Calculated properties

compound & symmetry & system & method & remark & result \\
\hline
wurtzite AlN with 8.33% Ca and 8.33% Hf on the cation sublattice & - & (0001) layer biaxially strained by +3%, one Al$_{40}$Ca$_4$Hf$_4$N$_{48}$ quasirandom cell, no configurational averaging & r²SCAN+rVV10 & - & volume per cation site 23.14 Å³; c/a ratio 1.488; mean internal parameter u 0.3984; mean in-plane stress (positive if tensile) 9.9 GPa \\
gas-phase reaction Cu(OiPr) → CuH + Me2CO & - & - & PBE0-D3(BJ) & not checked against measurements & activation enthalpy at 298 K (one step) 97.3 kJ/mol; activation entropy at 298 K and 1 bar (one step) -6 J/(mol K) \\
MoO$_2$F$_2$ adsorbed on Mo(110) already carrying 23.2 B adatoms per square nanometre & - & cell cross-section 1.12 nm^2 & RPBE//rev-vdW-DF2 & the same calculation in rev-vdW-DF2 missed its lab check on clean surfaces & adsorption energy (negative if bound) 0.21 eV \\
β-silicon nitride & P6$_3$/m, #176 & Ga$_{Si}$ center & DD-RSH-CAM & this method missed its lab check & transition level above valence band (0/-1) 1.38 eV; transition level below conduction band (0/-1) 5.50 eV \\
InGaZnO$_4$ (amorphous, quench rate = 3 K/ps) & - & In atom (bonded to 6 O; 3.97 Å from the defect) at interstitial H (charge -1; as H on metal; nearest metals Zn at 1.6 Å, Zn at 1.8 Å, Ga at 2.8 Å, Ga at 3.0 Å and In at 3.1 Å) & LAK on r²SCAN geometries & such values missed their lab check, which had only other elements; a learned potential made the glass; usually not the lowest form at this charge & quadrupole coupling C_Q of ¹¹⁵In 169 MHz \\
single Li atom on freestanding 1H-NbS$_2$ monolayer with an S divacancy formed by removing the top and bottom S atoms of one column & - & at the energy maximum along the penetration reaction coordinate & rev-vdW-DF2 & - & deformation energy of the sheet 2.16 eV \\
an isolated pair of neutral K and Bi atoms & - & lowest electronic state found, spin-unrestricted & scalar-relativistic Hartree-Fock & unlike r2SCAN's & net number of unpaired spins (0.6 Å apart) 4; net number of unpaired spins (2.2 Å apart) 2 \\
surface reaction CHCHCHCCCHO* + O* ⟶ CHCHCHCCCO* + OH* on the Ru(10-11) slab & - & - & harmonic transition-state theory on rev-vdW-DF2 & this method missed its lab check on barriers & log10 of the forward rate constant in s⁻¹ (200 °C, per site at unit coverages) -5.8; log10 of the forward rate constant in s⁻¹ (300 °C, per site at unit coverages) -2.5; log10 of the forward rate constant in s⁻¹ (400 °C, per site at unit coverages) -0.2; log10 of the backward rate constant in s⁻¹ (300 °C, per site at unit coverages) 2.5 \\